Task: estimate the GGA-PBE result for Li2Cr3S6 [#12].
Answer: magnetic moment 0.00 μB per atom